Within DFT-PBE, Pt2GeSi in Pmn21 is found to have an atomic volume of 16.1 A^3/atom.
Within LAK, germanium-site bismuth in platinum digermanide in Pnnm (site fraction 1/16) (remark: doubtful: it includes the strain energy of another functional's geometry) is found to have a substitution energy of 0.39 eV.
A neutral cesium-site vacancy in vacancy-ordered double perovskite cesium tin(IV) chloride (simulation box of 36 atoms) was studied in r²SCAN+D3(BJ) (remark: doubtful), where its total spin magnetic moment of the cell equals 1 μB.
Within PET-MAD-S 1.6 (machine-learned potential), the (11-20) surface of K2PtC2 in P-3m1 (5.2 Å film) is found to have a surface formation energy of 0.34 J/m².
NiPdPt₄Ge₃ in Pm was studied in AM05 (remark: doubtful: it includes the strain energy of another functional's geometry), where its energy of mixing ΔE_mix (reference states: Pd₂Pt₄Ge₃ and Ni₂Pt₄Ge₃, both in space group Amm2) equals 5.544 meV per atom.
CoAgCu₃ in Imm2 was studied in DFT-PBEsol, where its a equals 2.586 Å, its lattice parameter b equals 3.608 Å, its lattice parameter c equals 13.17 Å, its mass per unit volume equals 9.661 g/cc, its avg. NN distance rNN equals 2.493 Å and its shortest interatomic distance equals 2.449 Å.
Within DFT-r2SCAN, a neutral indium-site vacancy in bismuth indate in R32 (simulation box of 30 atoms) (remark: doubtful) is found to have a total spin magnetic moment of the cell of 0.125 μB and a largest on-site spin moment of 0.018 μB.
A (110) slab of HfCoSi in F4̄3m (film 10.1 angstroms in thickness) was studied in DFT-PBEsol, where its magnetic moment per atom equals 0.00 Bohr magnetons per atom.
Within DFT-PBEsol, a (100) slab of Ga₂InPAs₂ in I4̄m2 (film 6.1 angstroms in thickness) is found to have an avg. NN distance rNN of 2.446 Å, a slab thickness between the outermost nuclei of 4.710 Å and a shortest interatomic distance of 2.356 Å.
Within DFT-r2SCAN, a film with its surfaces parallel to the (111) planes of CeSn₃ (approximately 8 Å thick) is found to have a density of states within about 0.2 eV of the Fermi energy of 1.710 states/eV per atom.
A (110) slab of rock salt barium oxide in Fm3̄m (film 7.8 angstroms in thickness) was studied in DFT-PBE, where its conduction band minimum below the vacuum level equals 1.13 eV. As measured, BaO (Fm-3m) has an electron affinity of 1.3 eV.
An isolated sheet of NbOBrI in C2 (layer count 2) was studied in PBE+D3(BJ), where its avg. NN distance rNN equals 2.286 Å, its height difference Δz between the highest and lowest atoms equals 11.81 Å and its average interlayer spacing equals 7.217 Å.
Within DFT-HSE06, KLaHf₂O₆ in I4̄2m is found to have a computed electronic band gap of 5.74 eV.
A (101̄0) slab of TaNb₂N₃ in P6̄2m (film 13.4 angstroms in thickness) was studied in r²SCAN+rVV10, where its density of states within about 0.2 eV of the Fermi energy equals 0.293 states/eV per atom.
Within DFT-PBE, a neutral lattice vacancy (14-fold site) in omega-phase zirconium (relative to the pure elements, supercell of 36 atoms) is found to have a formation energy of 3.06 eV.
A neutral Si-on-Ni antisite in RuNiSi4 in P4/mmm (24-atom cell) was studied in revPBE, where its density of states within about 0.4 eV of the Fermi energy equals 0.279 states/eV per atom.